Calculated properties

At the DFT (PBEsol) level, a (100)-oriented surface of SrCa2Pd2 [P4/mbm] (thickness t = 3.9 Å) (remark: doubtful) shows a work function of 2.5 eV.
At the SG4 level, a (010)-oriented surface of Sr2N2F [C2/c] (thickness t = 8.4 Å) shows a work function of 1.9 eV.